Compound, Space group, Case, Functional, Remark, Result, experimental value
wurtzite ZnO, P63mc, -, vdW-DF-cx, -, theoretical band gap 0.70 eV, band gap 3.4 eV (298 K)
cubic ordered Mg0.25Zn0.75Se, Pm-3m, -, optB88-vdW, -, V/N 20.2 A^3/atom, -
zinc-blende gallium(III) arsenide, -, "(1 1 0) surface, 16.3 Å film", PET-MAD-S 1.6 (machine-learned potential), -, surface energy σ 0.67 J m-2, "surface energy 0.76 J/m² (single crystal, (110) face, double cantilever beam)"
orthorhombic SnGePCl, Pmn2_1, -, rev-vdW-DF2, -, lattice constant a 3.930 Å; cell length b 10.51 Å; unit-cell edge length c 4.799 Å; crystal density 4.317 g/cc; mean nearest-neighbour distance 2.529 Å; mean interlayer distance 10.51 Å, -
orthorhombic lanthanum scandate, -, "(1 0 0) surface, 11.5 Å film", r²SCAN+D3(BJ), -, electron affinity (EA) 1.79 eV, -
D019 MoCo3, P6_3/mmc, "(10-10) surface, 13.3 Å film", r²SCAN+rVV10, doubtful: it includes the strain energy of another functional's geometry, surface energy σ 3.12 J m-2, -
orthorhombic platinum silicide, Pnma, "(1 0 0) surface, 13.9 Å film", DFT-r2SCAN, -, E_vac − EF 5.07 eV, PtSi (Pnma): work function 4.97 eV
orthorhombic ordered Sc0.75In0.25N, Cmmm, -, HSEsol, -, theoretical largest gap near EF 1.785 eV; theoretical energy gap between occupied and unoccupied states 1.785 eV, -
monoclinic PbSi5C6, Pm, "neutral silicon on the carbon site (Si_{C}) (site 3 of 6), 24-atom cell, from the pure elements", PET-OMAD-S (machine-learned potential), -, ΔEf 3.41 eV, -
AlIn5P3As3, Cm, -, DFT-PBEsol, doubtful: it includes the strain energy of another functional's geometry, ΔHf -0.24 eV atom⁻¹, -
monoclinic NaLaAg2Zn2, Cm, -, PET-OMAD-S (machine-learned potential), -, G_VRH 16.24 GPa; Young's modulus E in the Hill approximation 44.24 GPa, -
cubic RuGe2, Fm-3m, "(1 1 1) surface, 13.5 Å film", DFT-PBEsol, -, theoretical band gap 0.00 eV, -